Formula & System & Functional & Mean Bader net atomic charge of added oxygen atoms bonded to 1 germanium and 1 hydrogen [e] & Mean r_O–Ge for added O bound to 1 Ge and 1 H [angstrom] & Mean O-H bond length for added O bonded to 1 Ge and 1 H [angstrom] \\
\hline
O/H-Ge(110) (one H atop every surface Ge, 4.4 O per nm²) & 1.36 nm² cell & r²SCAN+rVV10 & -1.25 & 1.805 & 0.989 \\